Simulation summary

When a free-standing (001) film of 6 cation layers cut from polar orthorhombic (Pca21) ZrO2 (polar axis c, 1×2 cell, with 2 × (OH⁻ added on the positive face and H⁺ added on the negative face), doped with 1 N for O and 1 F for O per 53 Å² cell, dopants in the outermost cation layer at the polarization's positive face) is calculated with r2SCAN+rVV10 (remark: this method missed its lab check; includes a lasting rearrangement of the host), the seg. energy w.r.t. film centre (negative = favourable) is -1.519 eV per N.